We ran HSE06 on the (001) surface of TiPdP (Pnma) (3.6 Å film) (remark: doubtful: it includes the strain energy of another functional's geometry) and found that its surface energy is 1.86 J/m2.
We ran r2SCAN on orthorhombic ordered Rh$_{7}$Si$_{0.5}$Ge$_{0.5}$ (Fmm2) and found that its density of states within about 0.4 eV of the Fermi level is 1.236 states/eV per atom and its energy of mixing from Rh7Ge and Rh7Si in the Pmm2 structure is -0.508 meV/atom.
When the point defect Sc$_{Al}^{0}$ in orthorhombic AlMnSc (Imma) (36-atom simulation cell) is calculated with r2SCAN, the mean outward shift of the defect site's first shell of neighbours is 0.050 Å and the largest shift of a host atom is 0.097 Å.
When Y3PdIn2Al3 (P-62m) is calculated with PBEsol, the volume is 21.3 Å³/atom.
When a (101)-oriented surface of tetragonal Al$_{4}$Co$_{5}$Ti (P4/mmm) (film thickness 5.6 Å) is calculated with PBEsol+DMFT, the largest lasting moment of a d shell in the paramagnet is 0.948 μB, the largest instantaneous moment of a d shell is 1.608 μB and the mass enhancement of the quasiparticles is 1.928.
When a (100)-oriented surface of tetragonal PtIr$_{2}$ (I4/mmm) (film thickness 8.2 Å) is calculated with HSE06, the work function is 5.17 eV.
We ran r2SCAN on a (11-20)-oriented surface of trigonal Sn$_{2}$AuNi$_{2}$ (P3m1) (film thickness 4.3 Å) and found that its work function is 4.58 eV.
When a (100)-oriented surface of tetragonal Al$_{2}$AgTi (I-4m2) (film thickness 5.8 Å) is calculated with r2SCAN, the surface energy is 1.69 J/m2.
We ran r2SCAN on the point defect Zr$_{Ti}$ in tetragonal MnTaTi$_{2}$ (P4/mmm) (1 in every 16 substituted) and found that its substitution energy is 0.63 eV.
We ran r2SCAN+D3(BJ) on a sheet of NpOI (P4/nmm) (2 layers) (remark: doubtful) and found that its work function is 3.84 eV.
We ran WC on a (010)-oriented surface of orthorhombic Au$_{2}$SrSiSe$_{4}$ (I222) (film thickness 19.3 Å) and found that its ionization energy is 5.38 eV.
We ran HSE06 on the (010) surface of BiSO3F (P21/m) (14.2 Å film) and found that its electron affinity is 2.82 eV.